Calculated properties

Q: What does optB86b-vdW give for Fe1 La1 O3 (space group Pm-3m)?
A: The density of states within about 0.2 eV of the Fermi level is 0.528 states/eV per atom, the spin polarisation near the Fermi level is -67.35 % and the largest spin moment on one atom is 2.271 μB.
Experiment gives Fe1 La1 O3 (orthorhombic perovskite, Pnma) an ordered moment of 4.4 μB (for Fe, neutron diffraction).